Simulation summary

[r2SCAN+rVV10] interface between Ca(111) and V-terminated aluminium diboride-structured VB2(0001): interface separation energy = 2.30 J/m2, work of adhesion (limited to the metal's work of cohesion) = 1.12 J/m2, Young's contact angle = 0 deg, film–substrate separation = 2.72 angstrom
[r2SCAN] a-ZrO2/Ta3Ti interface (remark: a learned potential made the glass; this method failed a lab check: effective work function on HfO₂): effective work function = 3.833 eV
[r2SCAN+rVV10] Cmc21 K2S3(100) on R-3m CdCl2(0001): work of separation per unit area = 0.10 J/m2, minimum interfacial distance = 3.21 angstrom, interfacial dipole shift = 0.32 eV
[r2SCAN] interface between a-Ge0.7Si0.3O2 and 1L-WS2 (remark: a learned potential made the glass; this method failed its lab check): dielectric film density = 3.104 g/cc, electronic dielectric constant of the gate insulator = 2.358